DFT results

compound  space group  functional  result
Zr2IrAl3 intermetallic  P6_3/mmc  DFT-r2SCAN  number of 4d electrons per zirconium atom in filled states 3.1; mean energy of the filled zirconium 4d states measured from the Fermi level -1.87 eV; number of 5d electrons per iridium atom in filled states 8.0; mean energy of the filled iridium 5d states measured from the Fermi level -3.21 eV; number of 3p electrons per aluminum atom in filled states 2.3; mean energy of the filled aluminum 3p states measured from the Fermi level -3.50 eV
LaAu2Ge2  P4/nmm  DFT-r2SCAN  number of 4s electrons per germanium atom in filled states 1.5; mean energy of the filled germanium 4s states measured from the Fermi level -8.74 eV; number of 4p electrons per germanium atom in filled states 2.9; mean energy of the filled germanium 4p states measured from the Fermi level -3.52 eV
La4Rh3Ge  Pmm2  DFT-r2SCAN  number of 4s electrons per germanium atom in filled states 1.3; mean energy of the filled germanium 4s states measured from the Fermi level -8.35 eV; number of 4p electrons per germanium atom in filled states 2.9; mean energy of the filled germanium 4p states measured from the Fermi level -2.17 eV
TlInI2 (thallium indium iodide)  Amm2  r2SCAN+rVV10  number of 6s electrons per thallium atom in filled states 1.9; mean energy of the filled thallium 6s states measured from the valence band edge -4.63 eV; number of 6p electrons per thallium atom in filled states 1.0; number of 5s electrons per indium atom in filled states 1.8; mean energy of the filled indium 5s states measured from the valence band edge -3.03 eV; number of 5p electrons per indium atom in filled states 1.1
SrFeN3 (strontium iron nitride)  Cmcm  DFT-r2SCAN  number of 3d electrons per iron atom in filled states 6.2; mean energy of the filled iron 3d states measured from the valence band edge -3.56 eV; number of 2p electrons per nitrogen atom in filled states 3.8; mean energy of the filled nitrogen 2p states measured from the valence band edge -5.21 eV
Sc5Pt4Ge6  Immm  DFT-r2SCAN  number of 3d electrons per scandium atom in filled states 1.9; mean energy of the filled scandium 3d states measured from the Fermi level -2.32 eV; number of 5d electrons per platinum atom in filled states 9.0; mean energy of the filled platinum 5d states measured from the Fermi level -4.03 eV; number of 4s electrons per germanium atom in filled states 1.4; mean energy of the filled germanium 4s states measured from the Fermi level -9.65 eV
Sc2NiZn16  R3m  DFT-r2SCAN  number of 3d electrons per scandium atom in filled states 2.3; mean energy of the filled scandium 3d states measured from the Fermi level -1.54 eV; number of 3d electrons per nickel atom in filled states 9.1; mean energy of the filled nickel 3d states measured from the Fermi level -1.52 eV; number of 3d electrons per zinc atom in filled states 10; mean energy of the filled zinc 3d states measured from the Fermi level -7.78 eV
HfZr2Rh2PdAl3  Amm2  DFT-r2SCAN  number of 4d electrons per palladium atom in filled states 9.3; mean energy of the filled palladium 4d states measured from the Fermi level -4.25 eV; number of 3p electrons per aluminum atom in filled states 2.3; mean energy of the filled aluminum 3p states measured from the Fermi level -2.91 eV
TiWCo6 intermetallic  Cmmm  DFT-r2SCAN  number of 3d electrons per titanium atom in filled states 3.0; mean energy of the filled titanium 3d states measured from the Fermi level -2.64 eV; number of 5d electrons per tungsten atom in filled states 5.0; mean energy of the filled tungsten 5d states measured from the Fermi level -3.79 eV; number of 3d electrons per cobalt atom in filled states 7.9; mean energy of the filled cobalt 3d states measured from the Fermi level -2.15 eV
Cs2KPb2Cl7 (cesium potassium lead chloride)  I4/mmm  r2SCAN+rVV10  number of 6p electrons per lead atom in filled states 1.3; number of 3p electrons per chlorine atom in filled states 5.6; mean energy of the filled chlorine 3p states measured from the valence band edge -2.58 eV
C18H32CuN2O8P2  P-1  r2SCAN+rVV10  number of 2p electrons per carbon atom in filled states 2.9; mean energy of the filled carbon 2p states measured from the valence band edge -4.85 eV; number of 3p electrons per phosphorus atom in filled states 1.3; mean energy of the filled phosphorus 3p states measured from the valence band edge -5.83 eV; number of 2p electrons per oxygen atom in filled states 5.0; mean energy of the filled oxygen 2p states measured from the valence band edge -3.67 eV
Eu2PBr  R-3m  r2SCAN+rVV10  number of 4p electrons per bromine atom in filled states 5.2; mean energy of the filled bromine 4p states measured from the Fermi level -6.00 eV
BiMg2MnO6 (bismuth magnesium manganese oxide)  R3  r2SCAN+U  number of 2p electrons per oxygen atom in filled states 5.1; mean energy of the filled oxygen 2p states measured from the valence band edge -3.33 eV
C14H8Mn2N12W  P-1  r2SCAN+rVV10  number of 2p electrons per nitrogen atom in filled states 3.7; mean energy of the filled nitrogen 2p states measured from the valence band edge -4.86 eV; number of 1s electrons per hydrogen atom in filled states 0.6; mean energy of the filled hydrogen 1s states measured from the valence band edge -7.87 eV
La4RuGe3 (lanthanum ruthenium germanide)  Pmm2  DFT-r2SCAN  number of 4s electrons per germanium atom in filled states 1.4; mean energy of the filled germanium 4s states measured from the Fermi level -8.29 eV; number of 4p electrons per germanium atom in filled states 2.8; mean energy of the filled germanium 4p states measured from the Fermi level -2.30 eV
Zr2NiAl3 intermetallic  P6_3/mmc  DFT-r2SCAN  number of 4d electrons per zirconium atom in filled states 3.1; mean energy of the filled zirconium 4d states measured from the Fermi level -1.72 eV; number of 3d electrons per nickel atom in filled states 8.8; mean energy of the filled nickel 3d states measured from the Fermi level -1.99 eV; number of 3p electrons per aluminum atom in filled states 2.4; mean energy of the filled aluminum 3p states measured from the Fermi level -3.21 eV
Ba2PdGa3Al4 intermetallic  P-4m2  DFT-r2SCAN  number of 5p electrons per barium atom in filled states 5.9; mean energy of the filled barium 5p states measured from the Fermi level -13.40 eV; number of 4d electrons per palladium atom in filled states 9.4; mean energy of the filled palladium 4d states measured from the Fermi level -3.22 eV; number of 4s electrons per gallium atom in filled states 1.1; mean energy of the filled gallium 4s states measured from the Fermi level -6.50 eV
NbW2MoS8  Pmm2  r2SCAN+rVV10  number of 4d electrons per niobium atom in filled states 4.1; number of 5d electrons per tungsten atom in filled states 4.9; number of 4d electrons per molybdenum atom in filled states 5.1; mean energy of the filled molybdenum 4d states measured from the Fermi level -3.38 eV; number of 3p electrons per sulfur atom in filled states 4.3; mean energy of the filled sulfur 3p states measured from the Fermi level -3.50 eV
Rb(H2SeO3)(HSeO3)  P212121  DFT-r2SCAN  number of 4p electrons per rubidium atom in filled states 6.0; mean energy of the filled rubidium 4p states measured from the valence band edge -8.73 eV; number of 1s electrons per hydrogen atom in filled states 0.4; mean energy of the filled hydrogen 1s states measured from the valence band edge -6.84 eV; number of 4p electrons per selenium atom in filled states 2.2; mean energy of the filled selenium 4p states measured from the valence band edge -4.82 eV
Ga4SnBi intermetallic  F-43m  DFT-r2SCAN  number of 4s electrons per gallium atom in filled states 1.3; mean energy of the filled gallium 4s states measured from the Fermi level -5.20 eV; number of 4p electrons per gallium atom in filled states 1.8; mean energy of the filled gallium 4p states measured from the Fermi level -4.45 eV; number of 5s electrons per tin atom in filled states 1.7; mean energy of the filled tin 5s states measured from the Fermi level -6.15 eV
CsMnRhCl6 (cesium manganese rhodium chloride)  P312  r2SCAN+U+rVV10  number of 3p electrons per chlorine atom in filled states 5.5; mean energy of the filled chlorine 3p states measured from the valence band edge -2.68 eV
AgAlGeSe4  I-4  r2SCAN+rVV10  number of 4d electrons per silver atom in filled states 9.8; mean energy of the filled silver 4d states measured from the valence band edge -2.92 eV; number of 3p electrons per aluminum atom in filled states 1.7; number of 4s electrons per germanium atom in filled states 1.3; mean energy of the filled germanium 4s states measured from the valence band edge -9.46 eV; number of 4p electrons per germanium atom in filled states 2.2
MnAs3O9  C222_1  r2SCAN+U  number of 2p electrons per oxygen atom in filled states 4.9; mean energy of the filled oxygen 2p states measured from the valence band edge -3.03 eV
BaRhSn  C2/m  DFT-r2SCAN  number of 5p electrons per barium atom in filled states 6.0; mean energy of the filled barium 5p states measured from the Fermi level -13.58 eV; number of 4d electrons per rhodium atom in filled states 8.6; mean energy of the filled rhodium 4d states measured from the Fermi level -1.91 eV; number of 5s electrons per tin atom in filled states 1.6; mean energy of the filled tin 5s states measured from the Fermi level -7.24 eV
Cu3Au-type ScIr3  -  DFT-r2SCAN  number of 3d electrons per scandium atom in filled states 1.9; mean energy of the filled scandium 3d states measured from the Fermi level -2.85 eV; number of 5d electrons per iridium atom in filled states 7.9; mean energy of the filled iridium 5d states measured from the Fermi level -2.96 eV
NbRuCuSn intermetallic  F-43m  DFT-r2SCAN  number of 5s electrons per tin atom in filled states 1.2; mean energy of the filled tin 5s states measured from the valence band edge -8.91 eV; number of 5p electrons per tin atom in filled states 3.0; mean energy of the filled tin 5p states measured from the valence band edge -4.06 eV
Cs2GeSiTe4  Fddd  r2SCAN+rVV10  number of 5s electrons per tellurium atom in filled states 1.8; mean energy of the filled tellurium 5s states measured from the valence band edge -10.89 eV; number of 5p electrons per tellurium atom in filled states 4.5; mean energy of the filled tellurium 5p states measured from the valence band edge -2.37 eV
Pd7AlP2Te2  I4/mmm  DFT-r2SCAN  number of 5s electrons per tellurium atom in filled states 1.8; mean energy of the filled tellurium 5s states measured from the Fermi level -11.56 eV; number of 5p electrons per tellurium atom in filled states 4.1; mean energy of the filled tellurium 5p states measured from the Fermi level -3.41 eV
Mn3Rh intermetallic  I4/mmm  DFT-r2SCAN  number of 3d electrons per manganese atom in filled states 5.5; mean energy of the filled manganese 3d states measured from the Fermi level -3.39 eV; number of 4d electrons per rhodium atom in filled states 8.5; mean energy of the filled rhodium 4d states measured from the Fermi level -2.86 eV
BaPd3 intermetallic  R-3m  DFT-r2SCAN  number of 5p electrons per barium atom in filled states 5.9; mean energy of the filled barium 5p states measured from the Fermi level -13.12 eV; number of 4d electrons per palladium atom in filled states 9.5; mean energy of the filled palladium 4d states measured from the Fermi level -2.25 eV
La3Ag2Sn4 intermetallic  C2/m  DFT-r2SCAN  number of 5s electrons per tin atom in filled states 1.4; mean energy of the filled tin 5s states measured from the Fermi level -7.57 eV; number of 5p electrons per tin atom in filled states 2.9; mean energy of the filled tin 5p states measured from the Fermi level -2.37 eV
Hf3Ni6P5 (hafnium nickel phosphide)  Pmmn  DFT-r2SCAN  number of 5d electrons per hafnium atom in filled states 3.2; mean energy of the filled hafnium 5d states measured from the Fermi level -3.53 eV; number of 3d electrons per nickel atom in filled states 8.8; mean energy of the filled nickel 3d states measured from the Fermi level -2.70 eV; number of 3p electrons per phosphorus atom in filled states 3.8; mean energy of the filled phosphorus 3p states measured from the Fermi level -5.34 eV